DFT results

formula  system  functional  remark  intrinsic coercive field for forward switching, from the steepest slope of the energy path [MV/cm]  backward intrinsic coercive field (maximum-slope estimate from the switching path) [MV/cm]
polar Pca2₁ phase of Hf0.5Zr0.5O2 with 9.38 cat.% Ti  stress-free, one quasi-random Zr15Hf14Ti3O64 cell, uniform polarization reversal with the polar and spacer layers swapping roles  LDA  the same calculation in r2SCAN+rVV10 missed its lab check; another path to the same state is lower; real films switch at far lower fields  16.8  17.1